First-principles data

ZrTi₇Se₈ [No. 8] was studied in PBEsol (remark: doubtful: the cells may differ in a second way, such as a distortion that only some of them made, so their differences needn't come from the stated change), where its formation energy referenced to the Pnma phases of TiSe and ZrSe equals 15.58 meV per atom.